DFT results

reaction SiH2Cl2* → SiH2Cl* + Cl* on Ni/Si-terminated NiSi(111) precovered with 1.9 acac per nm², 1.54 nm² cell, acac: acetylacetonate | harmonic transition-state theory on r2SCAN+rVV10//rev-vdW-DF2 (remark: the same calculation in rev-vdW-DF2 missed its lab check on clean surfaces' barriers) | log10 of the forward rate constant in s⁻¹ (200 °C): 10.8 | log10 of the forward rate constant in s⁻¹ (300 °C): 11.0 | log10 of the forward rate constant in s⁻¹ (400 °C): 11.2 | log10 of the backward rate constant in s⁻¹ (300 °C, per site at unit coverages): 1.2 | log10 of the reaction probability per collision from the gas (300 °C, if the layer doesn't block it): -0.3
elementary step Al(CH3)2* + TiBr4* → Al(CH3)2Br* + TiBr3* on Al-terminated Al3Ti(110) | harmonic transition-state theory on optB88-vdW//rev-vdW-DF2 (remark: the same calculation in rev-vdW-DF2 missed its lab check on barriers; the program warned about an electronic state; further bonds break past the saddle) | log10 of the forward rate constant in s⁻¹ (200 °C, per site at unit coverages): 8.8 | log10 of the forward rate constant in s⁻¹ (300 °C, per site at unit coverages): 9.4 | log10 of the forward rate constant in s⁻¹ (400 °C, per site at unit coverages): 9.8